Simulation summary

GGA-PBEsol predicts that monoclinic Ta<sub>2</sub>Ru intermetallic in C2/m, no. 12 (+2.4% uniaxial strain along [100]) has a volume of 16.4 Å³/atom.